DFT results

[r2SCAN] Ir₂SnSb₄Te(001) (space group #58) (remark: may be polar): surface energy = 1.00 J/m²
[r2SCAN] Cs₇Lu₃Ga₄HfO₁₆(101) (space group #81) (remark: may be polar): surface energy = 0.80 J/m²
[r2SCAN] ScSeS(010) (space group #2): surface energy = 0.31 J/m²
[r2SCAN] NaCaMgAlS4 (space group Pc), (010) surface: surface energy = 0.36 J/m²
[r2SCAN] MgIn4Se7 (space group P21), (20-1) surface: surface energy = 0.33 J/m²
[r²SCAN+rVV10] PbS₂(001) (space group #3): surface energy = 0.20 J/m²
[r2SCAN] GeO₂(101) (space group #10): surface energy = 1.05 J/m²
[r2SCAN] KGdS₂(0001) (space group #166): surface energy = 0.56 J/m²
[r2SCAN] CaLa₃Rh₈(10-14) (space group #160): surface energy = 1.61 J/m²
[r²SCAN+rVV10] ScCuAu (space group Cmcm), (010) surface: surface energy = 1.66 J/m²
[r2SCAN] GdTaO₃(11-1) (space group #4) (remark: may be polar): surface energy = 1.56 J/m²
[r2SCAN] ordered Zr₀.₂₅Ti₀.₇₅(102) (space group #59): surface energy = 1.89 J/m²
[r2SCAN] CoZn (space group C2221), (221) surface: surface energy = 1.82 J/m²
[r2SCAN] NbZn₂(20-23) (space group #194): surface energy = 2.21 J/m²
[r2SCAN] Nd4Zn12PbSnGe4 (space group Pm), (121) surface: surface energy = 0.86 J/m²
[r2SCAN] LiGa₂(10-11) (space group #194): surface energy = 0.71 J/m²